{"formula": "NiCo2MnN", "sg": "P4/mmm, no. 123", "xc": "DFT-r2SCAN", "average interband ε₂ between 800 and 2500 nm": 31}
{"formula": "Pt3RhSr2As4", "sg": "P-4m2, no. 115", "xc": "DFT-r2SCAN", "main component Vzz of the EFG tensor at Sr [×10²¹ V/m²]": 0.16, "Sr-site field-gradient asymmetry parameter": 0.27, "magnitude of CQ(Sr) [MHz]": 1.20, "frequency of the uppermost Sr NQR line [MHz]": 0.198, "main component Vzz of the EFG tensor at Rh [×10²¹ V/m²]": 1.20, "Rh-site field-gradient asymmetry parameter": 0.00}
{"formula": "C12H10CuN4O4", "sg": "P2_1/c, no. 14", "xc": "r2SCAN+rVV10", "nearest-neighbour C–H distance [Å]": 1.08, "nearest-neighbour spacing d(N–N) [Å]": 1.28, "nearest-neighbour O–N distance [Å]": 1.29, "nearest-neighbour spacing d(C–C) [Å]": 1.39, "nearest-neighbour Cu–O distance [Å]": 1.90}
{"formula": "Ba2RuOF6", "sg": "Cc", "xc": "DFT-r2SCAN", "DOS effective mass md* of the conduction band [m_e]": 6.0, "electron effective density of states (Nc) at 300 K [cm^-3]": 3.7e+20, "energy distance from the lowest conduction band to the next [eV]": 0.00, "effective mass of a hole (m*h) [m_e]": 0.17, "valence-band density-of-states effective mass [m_e]": 5.1, "effective DOS Nv (T = 300 K) [cm^-3]": 2.9e+20}
{"formula": "AlC3NS2Cl5", "sg": "P-1, no. 2", "xc": "r2SCAN+rVV10", "mean Bader basin volume V_Bader of Al [Å³]": 4.5, "mean Bader basin volume V_Bader of C [Å³]": 9.1, "mean Bader basin volume V_Bader of N [Å³]": 15.1, "mean Bader basin volume V_Bader of S [Å³]": 20.5, "mean Bader basin volume V_Bader of Cl [Å³]": 32.7}
{"formula": "CoMg14CaO16", "sg": "Pmmm, no. 47", "xc": "r2SCAN+U", "DOS effective mass md* of the conduction band [m_e]": 20, "electron effective density of states (Nc) at 300 K [cm^-3]": 2.2e+21, "separation between the lowest conduction band and the next one of the same spin [eV]": 0.76, "effective mass of a hole (m*h) [m_e]": 25, "valence-band density-of-states effective mass [m_e]": 11, "effective DOS Nv (T = 300 K) [cm^-3]": 9.2e+20}
{"formula": "InPtNi4", "sg": "F-43m, no. 216", "xc": "DFT-r2SCAN", "density of states at the Fermi level [per eV per atom]": 0.79}
{"formula": "MoTlCs2Br6", "sg": "Fm-3m, no. 225", "xc": "r2SCAN+U+rVV10", "DOS effective mass md* of the conduction band [m_e]": 6.3, "electron effective density of states (Nc) at 300 K [cm^-3]": 3.9e+20, "separation between the lowest conduction band and the next one of the same spin [eV]": 0.00, "effective mass of a hole (m*h) [m_e]": 0.47, "valence-band density-of-states effective mass [m_e]": 1.1, "effective DOS Nv (T = 300 K) [cm^-3]": 3e+19}